{"formula": "PbCdSSe", "sg": "R3m", "case": "(0001) plane strained biaxially by +3%, remaining dimensions unchanged", "xc": "rev-vdW-DF2", "remark": "doubtful", "effective mass of electrons [m_0]": 0.24}
{"formula": "YSc2InN4", "sg": "P2/m", "case": "(001) plane strained biaxially by +3.6%", "xc": "r2SCAN", "effective mass of electrons [m_0]": 0.35}
{"formula": "alpha-Si3N4", "sg": "P31c", "case": "(0001) plane strained biaxially by +1.5%", "experiment": "Si3N4 (amorphous): electron mass = 0.5 m_e (film, approximate value)", "xc": "GFN1-xTB (tight binding)", "effective mass of electrons [m_0]": 0.80}
{"formula": "CsRbCd2F6", "sg": "Fm-3m", "case": "uniaxial strain ∥ [111]: +2%", "xc": "mBJ", "effective mass of electrons [m_0]": 0.55}
{"formula": "Mg2SnSiO6", "sg": "R3", "case": "+1.5% biaxial strain in the (0001) plane", "xc": "r2SCAN", "effective mass of electrons [m_0]": 0.39}
{"formula": "Al2AsSb", "sg": "R3m", "xc": "PBEsol", "effective mass of electrons [m_0]": 0.11}
{"formula": "K2CaC2O6", "sg": "R-3m", "xc": "PBE+D4", "effective mass of electrons [m_0]": 1.08}
{"formula": "GaAl6P7", "sg": "Cm", "case": "(010) plane strained biaxially by -1%", "xc": "r2SCAN", "effective mass of electrons [m_0]": 0.33}
{"formula": "vacancy-ordered double perovskite K2SnBr6", "sg": "Fm-3m", "xc": "PBE", "effective mass of electrons [m_0]": 0.33}
{"formula": "Hf3ZrO8", "sg": "P-4m2", "case": "(110) plane strained biaxially by +0.8%", "xc": "LDA", "effective mass of electrons [m_0]": 0.88}
{"formula": "MgZn3O4", "sg": "P3m1", "case": "(0001) plane strained biaxially by +1.6%, remaining dimensions unchanged", "xc": "PBEsol", "effective mass of electrons [m_0]": 0.19}
{"formula": "InGa3Se4", "sg": "P3m1", "case": "(0001) plane strained biaxially by -1%", "xc": "PBE+D3(BJ)", "effective mass of electrons [m_0]": 0.10}
{"formula": "BN", "sg": "P-6m2", "case": "(0001) plane strained biaxially by +3%, remaining dimensions unchanged", "xc": "LDA", "remark": "doubtful: the k-points may have missed a band edge, or a crossing of bands", "effective mass of electrons [m_0]": 0.76}
{"formula": "SiGe5N8", "sg": "Cc", "case": "(001) plane strained biaxially by -1.6%", "xc": "PBE", "effective mass of electrons [m_0]": 0.32}
{"formula": "Li2TiWO6", "sg": "R3", "xc": "mBJ", "remark": "doubtful", "effective mass of electrons [m_0]": 1.74}
{"formula": "Al4P3Sb", "sg": "Cm", "case": "+3.6% shear strain between [010] and [001]", "xc": "PBEsol", "effective mass of electrons [m_0]": 0.32}
{"formula": "InGa2P3", "sg": "P3m1", "case": "under 8 GPa", "xc": "PBEsol", "effective mass of electrons [m_0]": 0.34}
{"formula": "InAlO3", "sg": "Cm", "xc": "mBJ", "effective mass of electrons [m_0]": 0.37}
{"formula": "MgCd2ZnSe4", "sg": "I-4", "case": "(001) plane strained biaxially by +1.2%", "xc": "PBE", "effective mass of electrons [m_0]": 0.10}
{"formula": "TiSiC2", "sg": "P3m1", "case": "uniaxial ε_[11-20] = -2.4%, ε⊥ = 0", "xc": "PBEsol", "effective mass of electrons [m_0]": 0.94}
{"formula": "Cs2NaYCl6", "sg": "Fm-3m", "case": "at 1.5 GPa", "xc": "PBEsol", "effective mass of electrons [m_0]": 1.19}
{"formula": "rocksalt LiF", "xc": "PBEsol", "effective mass of electrons [m_0]": 0.89}
{"formula": "Hf3SiO8", "sg": "Immm", "xc": "revPBE", "effective mass of electrons [m_0]": 0.72}
{"formula": "Na2Mg2CS", "sg": "P4mm", "case": "(001) plane strained biaxially by +1.5%, remaining dimensions unchanged", "xc": "PW91", "effective mass of electrons [m_0]": 0.18}